Simulation summary

Formula & Symmetry & System & Theory & Remark & Result \\
\hline
Au$_2$V$_4$CN & P-3m1 & (10-10) face, 12.6 Å thin film & hybrid DFT (HSE06) & - & density of states within about 0.2 eV of the Fermi level 0.552 states/eV per atom \\
GaRhCaSr & R3m & (11-20) face, 10.6 Å thin film & hybrid DFT (HSE06) & - & density of states within about 0.2 eV of the Fermi level 0.530 states/eV per atom \\
NiHfGe & Pnma & (010) face, 5.7 Å thin film & DFT-PBEsol & - & density of states within about 0.2 eV of the Fermi level 0.814 states/eV per atom \\
Nb2Co3Ge & P63/mmc & (10-10) surface, 8.4 Å film & DFT-PBEsol & - & density of states within about 0.2 eV of the Fermi level 1.283 states/eV per atom \\
Ga$_3$Rh$_4$Sc & R-3m & (10-10) face, 6.2 Å thin film & r2SCAN+SOC & - & density of states within about 0.2 eV of the Fermi level 0.469 states/eV per atom \\
SrLa4Te5 & I4/mmm & (100) surface, 6.8 Å film & DFT-PBEsol & - & density of states within about 0.2 eV of the Fermi level 0.539 states/eV per atom \\
FeTi$_2$ & I4/mmm & (110) face, 8.3 Å thin film & r2SCAN+rVV10 & - & density of states within about 0.2 eV of the Fermi level 0.762 states/eV per atom \\
Cu$_3$Si & Pm-3m & (111) face, 4.2 Å thin film & HSE03 & - & density of states within about 0.2 eV of the Fermi level 0.315 states/eV per atom \\
Sn$_6$InCu$_3$Au$_2$ & P-3m1 & (10-10) face, 3.7 Å thin film & DFT (r2SCAN) & doubtful & density of states within about 0.2 eV of the Fermi level 0.402 states/eV per atom \\
AlB$_2$ & - & (10-11) slab, approx. thickness 10 Å, Ti instead of the outermost Al & hybrid DFT (HSE06) & - & density of states within about 0.2 eV of the Fermi level 0.231 states/eV per atom \\
CuPt$_4$Co$_3$ & P4/mmm & (110) face, 9.5 Å thin film & DFT-PBEsol & - & density of states within about 0.2 eV of the Fermi level 1.141 states/eV per atom; spin polarisation near the Fermi level -67.00 %; largest spin moment on one atom 2.057 μB \\
Ti5Ru6As & - & (001) film, about 13 Å thick (on the ordered crystal's own axes), with Hf for the outermost Ti & HSE12s & - & density of states within about 0.2 eV of the Fermi level 0.406 states/eV per atom \\
CaPdAs2 & Cmcm & (001) surface, 6.9 Å film & optB88-vdW & - & density of states within about 0.2 eV of the Fermi level 0.528 states/eV per atom \\
Nb$_2$Ta & - & (001) slab, approx. thickness 10 Å, Hf instead of the outermost Nb & PBEsol+SOC & doubtful & density of states within about 0.2 eV of the Fermi level 1.225 states/eV per atom \\
RuY$_2$Ca & P4/mmm & - & HISS & - & density of states within about 0.2 eV of the Fermi level 0.453 states/eV per atom \\
Ru2Al3 & I4/mmm & (101) surface, 12.0 Å film & DFT (r2SCAN) & - & density of states within about 0.2 eV of the Fermi level 0.342 states/eV per atom \\